First-principles data

crystal; space group; functional; result
ZrPd5; Cmmm; r2SCAN; "volumetric mass density 10.99 g/cm³; mean nearest-neighbor separation 2.784 Å; unit cell dimension a 4.002 Å; length of lattice vector b 11.76 Å; c 4.003 Å; average distance from the Zr site to its 12 nearest neighbors 2.805 Å"
Zr2NbAuN; P4/mmm; AM05; electronic density of states near the Fermi level (within about 0.2 eV) 0.596 states/eV per atom